DFT results

CaRhSi2 (space group Cmcm); DFT-r2SCAN; ε″ (interband, 3 eV) 9.0; ε″ (interband, 5 eV) 6.2
Sc2CuZn3 (space group Pmm2); DFT-r2SCAN; ε″ (interband, 3 eV) 7.5; ε″ (interband, 5 eV) 12